Computed values

Er2TiS5 (Pbam, no. 55) was studied in r2SCAN+rVV10, where its V/N equals 19 Å3/atom.